Simulation summary

When KLi3GeS4 (space group P-1) is calculated with r2SCAN, the Bader partial charge averaged over K sites is 0.84 e, the Bader partial charge averaged over Li sites is 0.89 e, the Bader partial charge averaged over Ge sites is 1.45 e and the Bader partial charge averaged over S sites is -1.24 e.